Simulation summary

We ran PBEsol on Zr₆PdSe₂(101̄0) [P6̄2m, #189] (6.4 Å film) and found that its calculated energy gap is 0.00 eV. When Zr₆N₅ [C2/m, #12] is calculated with HSE06, the calculated energy gap is 0.00 eV. We ran r2SCAN+D3(BJ) on Y₃Pd₂ [P4/mbm, #127] and found that its calculated energy gap is 0.00 eV. When AgF₃(001) [Pnma, #62] (8.4 Å film) is calculated with HSE06 (remark: doubtful), the calculated energy gap is 0.58 eV.